Compound & Method & Remark & z(Cr) − z(outer atomic plane), charge state q = 0 [angstrom] & Bader partial charge on the Cr atom, cell charge 0 [e] \\
\hline
isolated chromium adatom on an unsupported 2H-MoSe$_2$ monolayer & hybrid DFT (HSE06) & such sites, shapes and spins missed their lab check & 1.81 & 0.57 \\